Computed values

compound  case  method  remark  E_TS(covered) − E_TS(clean), both relative to the gas phase [eV]
HI* dissociation into H* and I* on C6H6-covered Mo(110) (C6H6 coverage 1.7 nm⁻²)  slab area 1.75 × 10⁻¹⁴ cm² per cell  RPBE//rev-vdW-DF2  the clean surface was searched harder than the layer; the clean surface's cell may differ in width; the clean surface's value is doubtful  0.12